| Formula | Symmetry | Case | Theory | Remark | Result |
|---|---|---|---|---|---|
| As1 Ga1 Rh5 | P4/mmm | - | rVV10 | - | density of electronic states g(E) within roughly 0.2 eV on either side of the Fermi level 0.918 states/eV per atom |
| B4N2PAs | Pmm2 | - | SG4 | - | 589 nm reflectivity 32.30 %; refractive index at a wavelength of 589 nm 3.202; extinction coefficient at 589 nm 1.124; refractive index at a wavelength of 193 nm 2.267; extinction coefficient at 193 nm 0.792 |
| Ag2 La1 Y3 | P4/mmm | - | BEEF-vdW | - | V/N 28.1 Å³/atom |
| C3 Nb1 Ta3 W2 | P3m1 | P3m1 ordered phase, 12% dissimilar pairs | r2SCAN | - | mass density 14.34 g/cm^3; mean distance to the closest neighbouring atom 2.162 Å; a-axis lattice constant 3.098 Å; lattice constant c 28.96 Å |
| C2H2Cl4 | P21/c | - | PBE0-1/3 | - | theoretical minimum direct band gap 8.435 eV |
| Nb1 Se3 Te1 Zr1 | Pm | +1.5% equibiaxial strain in (001) | r2SCAN+rVV10 | - | a-axis lattice constant 6.465 Å; unit-cell parameter b 3.724 Å; lattice constant c 12.65 Å; mass density 5.981 g/cm^3; mean distance to the closest neighbouring atom 2.670 Å; shortest Te–neighbor distance in the first coordination shell 2.819 Å |
| titanium trisulphide (TiS3) | P21/m | +4.5% [010]/[001] shear strain | r2SCAN+D3(BJ) | - | E(ε) − E(0) 2.637 meV/atom; shear stress component 0.984 GPa |
| Al3 Ta2 | Cmcm | at 5 GPa | PBEsol | - | theoretical energy gap 0.00 eV |
| Cr2 Pd3 Pt5 | Pm | in the ferromagnetic phase | OFR2 | - | net magnetization 0.57 μ_B/atom |
| B2 Ga2 P3 Sb1 | R3m | +4.5% equibiaxial strain in (0001), other strain components zero | HSE06 | - | mean distance to the closest neighbouring atom 2.159 Å; shortest Ga–neighbor distance in the first coordination shell 2.361 Å; distance from gallium to the furthest atom in its first coordination sphere 2.382 Å |
| O5 Ru4 | Cmcm | - | vdW-DF-cx | - | density of electronic states g(E) within roughly 0.4 eV on either side of the Fermi level 0.827 states/eV per atom |
| Sc2AlNbO7 | C2/m | C2/m order with 0% unlike pairs | SCAN | doubtful: it includes the strain energy of another functional's geometry | formation energy -3.33 eV per atom |
| Al2 C3 Mo5 | R-3m | - | SevenNet-l3i5 (machine-learned potential) | - | C44 75.96 GPa; isotropic Poisson ratio (VRH) 0.365; polycrystalline longitudinal elastic wave velocity v_l 6.104 km s⁻¹; polycrystalline transverse sound velocity 2.814 km s⁻¹; elastic Debye temperature θ_D 401.8 K |
| Fe4 O5 | I4/m | - | PBEsol | - | net magnetization 1.85 μ_B/atom |
| K1 Nb2 O6 Sc1 | I-42m | - | SevenNet-l3i5 (machine-learned potential) | without LO-TO splitting | highest-frequency Γ mode without LO–TO splitting 610 cm^-1 |
| Ir1 Pt2 Ru3 Sn3 Ti3 | Imm2 | +0.75% strain applied along the [100] axis | r2SCAN | - | E(ε) − E(0) 0.442 meV/atom; tension-positive uniaxial stress 1.234 GPa |
| Ba1 Bi2 Si1 | Cmcm | - | LDA | - | V/N 29.7 Å³/atom |
| TiMnCo6 | P4/mmm | - | r2SCAN | doubtful | mass density 8.090 g/cm^3; mean distance to the closest neighbouring atom 2.544 Å; a-axis lattice constant 3.598 Å; lattice constant c 7.235 Å; ⟨d_NN⟩ (Co site, 12-fold coordination) 2.549 Å |
| SrMoAsO2 | P4/mmm | - | PBEsol | - | formation energy -1.48 eV per atom |
| Ru7Ag | Fmm2 | - | PET-OMat-S (machine-learned potential) | - | V/N 14.2 Å³/atom |
| S1 Sb2 Se2 | Cc | - | PBEsol | - | orientationally averaged effective hole mass (harmonic average) 0.740 m_0; G_VRH 9.69 GPa; modulus of elasticity (Hill average) 23.63 GPa; isotropic Poisson ratio (VRH) 0.219; polycrystalline longitudinal elastic wave velocity v_l 2.323 km s⁻¹ |
| Au1 In4 Ni2 | R-3m | - | PBEsol | - | bulk modulus K 95 GPa |
| Zn2Cd6S7Se | P3m1 | - | GLLB-SC | - | m_e* 0.16 m_0 |
| TiRh4Zn2Ge | I4mm | - | r2SCAN | - | V/N 13.6 Å³/atom |